Computed values

[r²SCAN+SOC] WMoS₃Se, neutral missing sulfur atom (VS) (site 3 of 3) in a sheet, 36 atoms/cell (remark: doubtful): electron affinity = 4.74 eV